With DFT-PBEsol, we obtain for Sc₂₇NaSb₆N₂₄ [P31m] a mean surface energy of the equilibrium shape of 0.64 J/m², a share of the equilibrium shape on its main form of face of 78 %, a flatness of the equilibrium shape of 6.76, an elongation of the equilibrium shape of 1, a sphericity of the equilibrium shape of 0.54 and a formation energy of a 5 nm particle of -1.691 eV per atom.

With DFT-r2SCAN, we obtain for IrTiGe [F-43m] (remark: with most of the surface rearranged) a mean surface energy of the equilibrium shape of 1.53 J/m², a flatness of the equilibrium shape of 1, an elongation of the equilibrium shape of 1, a sphericity of the equilibrium shape of 0.97 and a formation energy of a 5 nm particle of -0.535 eV per atom.

With r2SCAN+rVV10, we obtain for Ca₄GeSeS₄ [P2₁/m] a mean surface energy of the equilibrium shape of 0.46 J/m², a share of the equilibrium shape on its main form of face of 42 %, a flatness of the equilibrium shape of 1.74, an elongation of the equilibrium shape of 1.01, a sphericity of the equilibrium shape of 0.82 and a formation energy of a 5 nm particle of -1.914 eV per atom.

With rev-vdW-DF2, we obtain for PtSrBa [R-3m] (remark: with most of the surface rearranged) a mean surface energy of the equilibrium shape of 0.40 J/m², a share of the equilibrium shape on its main form of face of 35 % and an elongation of the equilibrium shape of 1.

Calculations on WHf₄C₄N [I4/m] (face: (0 0 1)) with r2SCAN+rVV10 yield a mean surface energy of the equilibrium shape of 1.93 J/m², a share of the equilibrium shape on its main form of face of 66 %, a flatness of the equilibrium shape of 1.04, an elongation of the equilibrium shape of 1, a sphericity of the equilibrium shape of 0.81 and a formation energy of a 5 nm particle of -0.800 eV per atom.

Calculations on Ba3Zr2S7 [C2/m] with r2SCAN+rVV10 yield a mean surface energy of the equilibrium shape of 0.60 J/m², a share of the equilibrium shape on its main form of face of 29 %, a flatness of the equilibrium shape of 1.23, an elongation of the equilibrium shape of 1.21, a sphericity of the equilibrium shape of 0.92 and a formation energy of a 5 nm particle of -2.075 eV per atom.

With r2SCAN+rVV10, we obtain for CdSiAs₂ [P-4m2] (face: (0 0 1)) a mean surface energy of the equilibrium shape of 0.63 J/m², a share of the equilibrium shape on its main form of face of 59 %, a flatness of the equilibrium shape of 1, an elongation of the equilibrium shape of 1.02, a sphericity of the equilibrium shape of 0.95 and a formation energy of a 5 nm particle of 0.029 eV per atom.

Calculations on Zr5Si2SbO [Cmcm] with DFT-r2SCAN yield a mean surface energy of the equilibrium shape of 1.55 J/m², a share of the equilibrium shape on its main form of face of 26 %, a flatness of the equilibrium shape of 1.12, an elongation of the equilibrium shape of 1.03, a sphericity of the equilibrium shape of 0.95 and a formation energy of a 5 nm particle of -1.115 eV per atom.

With DFT-r2SCAN, we obtain for Pb2Sc9N6S2 [P-3m1] a mean surface energy of the equilibrium shape of 0.65 J/m², a share of the equilibrium shape on its main form of face of 66 %, a flatness of the equilibrium shape of 3.68, an elongation of the equilibrium shape of 1, a sphericity of the equilibrium shape of 0.68 and a formation energy of a 5 nm particle of -1.727 eV per atom.

With r2SCAN+U, we obtain for Al₂Ni₂NaGe₂SbO₁₂ [P-1] a mean surface energy of the equilibrium shape of 0.61 J/m², a share of the equilibrium shape on its main form of face of 69 %, a flatness of the equilibrium shape of 4.34, an elongation of the equilibrium shape of 1.16, a sphericity of the equilibrium shape of 0.62 and a formation energy of a 5 nm particle of -2.047 eV per atom.

Calculations on BaYRu4As4 [P4/mmm] with DFT-r2SCAN yield a mean surface energy of the equilibrium shape of 1.08 J/m², a share of the equilibrium shape on its main form of face of 30 %, a flatness of the equilibrium shape of 1.84, an elongation of the equilibrium shape of 1, a sphericity of the equilibrium shape of 0.90 and a formation energy of a 5 nm particle of -0.615 eV per atom.

Calculations on ZnKN [I4/mmm] with r2SCAN+rVV10 yield a mean surface energy of the equilibrium shape of 0.35 J/m², a share of the equilibrium shape on its main form of face of 67 %, a flatness of the equilibrium shape of 1, an elongation of the equilibrium shape of 1.16, a sphericity of the equilibrium shape of 0.84 and a formation energy of a 5 nm particle of -0.033 eV per atom.

Calculations on monoclinic Ta₆S with DFT-r2SCAN yield a mean surface energy of the equilibrium shape of 2.23 J/m², a share of the equilibrium shape on its main form of face of 20 %, a flatness of the equilibrium shape of 1.11, an elongation of the equilibrium shape of 1.01, a sphericity of the equilibrium shape of 0.95 and a formation energy of a 5 nm particle of -0.015 eV per atom.

With DFT-r2SCAN, we obtain for PbO2 [P21/c] a mean surface energy of the equilibrium shape of 0.94 J/m², a share of the equilibrium shape on its main form of face of 23 %, a flatness of the equilibrium shape of 1.06, an elongation of the equilibrium shape of 1.15, a sphericity of the equilibrium shape of 0.93 and a formation energy of a 5 nm particle of -0.855 eV per atom.

Calculations on Sn₃Ti₄CaO₁₂ [Pmmn] with DFT-r2SCAN yield a mean surface energy of the equilibrium shape of 0.61 J/m², a share of the equilibrium shape on its main form of face of 40 %, a flatness of the equilibrium shape of 1.03, an elongation of the equilibrium shape of 1.18, a sphericity of the equilibrium shape of 0.86 and a formation energy of a 5 nm particle of -2.619 eV per atom.

With DFT-r2SCAN, we obtain for Hf₆Ge₄Si₄SbTe [Pmm2] a mean surface energy of the equilibrium shape of 0.69 J/m², a share of the equilibrium shape on its main form of face of 64 %, a flatness of the equilibrium shape of 3.59, an elongation of the equilibrium shape of 1.17, a sphericity of the equilibrium shape of 0.69 and a formation energy of a 5 nm particle of -0.492 eV per atom.

Calculations on Ta [P2/m] with DFT-r2SCAN yield a mean surface energy of the equilibrium shape of 2.63 J/m², a share of the equilibrium shape on its main form of face of 21 %, a flatness of the equilibrium shape of 1.03, an elongation of the equilibrium shape of 1, a sphericity of the equilibrium shape of 0.95 and a formation energy of a 5 nm particle of 0.414 eV per atom. In the lab, Ta (bcc, Im-3m) shows a mean surface energy of 2.9 J/m² (value for 0 K).

Calculations on ZrHfSe [P4/nmm] with DFT-r2SCAN yield a mean surface energy of the equilibrium shape of 0.56 J/m², a share of the equilibrium shape on its main form of face of 71 %, a flatness of the equilibrium shape of 4.76, an elongation of the equilibrium shape of 1, a sphericity of the equilibrium shape of 0.62 and a formation energy of a 5 nm particle of -0.820 eV per atom.

With r2SCAN+rVV10, we obtain for Ga₇K₂Te [R-3m] a mean surface energy of the equilibrium shape of 0.27 J/m², a share of the equilibrium shape on its main form of face of 59 %, a flatness of the equilibrium shape of 2.62, an elongation of the equilibrium shape of 1, a sphericity of the equilibrium shape of 0.75 and a formation energy of a 5 nm particle of -0.239 eV per atom.

With DFT-PBEsol, we obtain for K₅As₄ [C2/m] a mean surface energy of the equilibrium shape of 0.27 J/m², a share of the equilibrium shape on its main form of face of 27 %, a flatness of the equilibrium shape of 1.55, an elongation of the equilibrium shape of 1.23, a sphericity of the equilibrium shape of 0.86 and a formation energy of a 5 nm particle of -0.353 eV per atom.

Calculations on La2YMgO5Cl [P21/c] with r2SCAN+rVV10 yield a mean surface energy of the equilibrium shape of 0.61 J/m², a share of the equilibrium shape on its main form of face of 64 %, a flatness of the equilibrium shape of 3.45, an elongation of the equilibrium shape of 1.02, a sphericity of the equilibrium shape of 0.71 and a formation energy of a 5 nm particle of -3.428 eV per atom.

With r2SCAN+rVV10, we obtain for RbGa2Ge [I4/mmm] a mean surface energy of the equilibrium shape of 0.43 J/m², a share of the equilibrium shape on its main form of face of 39 %, a flatness of the equilibrium shape of 1.24, an elongation of the equilibrium shape of 1, a sphericity of the equilibrium shape of 0.94 and a formation energy of a 5 nm particle of 0.024 eV per atom.

Calculations on La [P6/mmm] with r2SCAN+rVV10 yield a mean surface energy of the equilibrium shape of 0.93 J/m², a share of the equilibrium shape on its main form of face of 38 %, a flatness of the equilibrium shape of 1.03, an elongation of the equilibrium shape of 1, a sphericity of the equilibrium shape of 0.97 and a formation energy of a 5 nm particle of 0.274 eV per atom.

With DFT-r2SCAN, we obtain for Ni₄Ho₅Li₄Ge₆ [P4/mbm] (face: (0 0 1)) a mean surface energy of the equilibrium shape of 1.14 J/m², a flatness of the equilibrium shape of 1.09, an elongation of the equilibrium shape of 1, a sphericity of the equilibrium shape of 0.96, a formation energy of a 5 nm particle of -0.445 eV per atom and a share of the equilibrium shape on {001} of 0.0 %.

With DFT-r2SCAN, we obtain for Li12SiH16 [I-43m] (face: (1 1 0)) a mean surface energy of the equilibrium shape of 0.18 J/m², a share of the equilibrium shape on its main form of face of 100 %, a flatness of the equilibrium shape of 1, an elongation of the equilibrium shape of 1, a sphericity of the equilibrium shape of 0.81 and a formation energy of a 5 nm particle of -0.289 eV per atom.

With r2SCAN+rVV10, we obtain for Pt₃Ta₂Se₄S₄ [Pbam] a mean surface energy of the equilibrium shape of 0.50 J/m², a share of the equilibrium shape on its main form of face of 68 %, a flatness of the equilibrium shape of 1.16, an elongation of the equilibrium shape of 3.34, a sphericity of the equilibrium shape of 0.75 and a formation energy of a 5 nm particle of -0.705 eV per atom.

Calculations on NpRb₂O₄ [I4/mmm] with DFT-r2SCAN yield a mean surface energy of the equilibrium shape of 0.31 J/m², a share of the equilibrium shape on its main form of face of 67 % and an elongation of the equilibrium shape of 1.

With DFT-r2SCAN, we obtain for Pt₂Si₃ [P6₃/mmc] a mean surface energy of the equilibrium shape of 1.19 J/m², a share of the equilibrium shape on its main form of face of 35 %, a flatness of the equilibrium shape of 1, an elongation of the equilibrium shape of 1.05, a sphericity of the equilibrium shape of 0.96 and a formation energy of a 5 nm particle of -0.386 eV per atom.

With DFT-r2SCAN, we obtain for Sn₃CuNi₁₆GePTeSe [I4mm] a mean surface energy of the equilibrium shape of 0.65 J/m², a share of the equilibrium shape on its main form of face of 71 %, a flatness of the equilibrium shape of 5.01, an elongation of the equilibrium shape of 1, a sphericity of the equilibrium shape of 0.62 and a formation energy of a 5 nm particle of -0.119 eV per atom.

Calculations on SrRuO4 [I41/a] with DFT-r2SCAN yield a mean surface energy of the equilibrium shape of 0.53 J/m², a share of the equilibrium shape on its main form of face of 36 %, a flatness of the equilibrium shape of 1.45, an elongation of the equilibrium shape of 1, a sphericity of the equilibrium shape of 0.91 and a formation energy of a 5 nm particle of -1.747 eV per atom.

With DFT-r2SCAN, we obtain for LuKO₂ [R-3m] a mean surface energy of the equilibrium shape of 0.72 J/m², a share of the equilibrium shape on its main form of face of 85 %, a flatness of the equilibrium shape of 1.05, an elongation of the equilibrium shape of 1, a sphericity of the equilibrium shape of 0.84 and a formation energy of a 5 nm particle of -2.918 eV per atom.

Calculations on NaCuO2 [Cmcm] with r2SCAN+U yield a mean surface energy of the equilibrium shape of 0.45 J/m², a share of the equilibrium shape on its main form of face of 72 %, a flatness of the equilibrium shape of 2.2, an elongation of the equilibrium shape of 2, a sphericity of the equilibrium shape of 0.71 and a formation energy of a 5 nm particle of -1.070 eV per atom.